Crystal, System, Theory, Remark, Total net spin on calcium atoms [electrons], Total net spin on hafnium atoms [electrons], Total net spin on lithium atoms [electrons], Total net spin on oxygen atoms [electrons]
baddeleyite-type hafnium oxide, "Ca_Hf-Li_i complex, defect charge 0, electron spin 1/2, point symmetry ~C1", r²SCAN on HSE06 geometries, this charge is never the stable one, 0.01, -0.04, 0.00, 1.03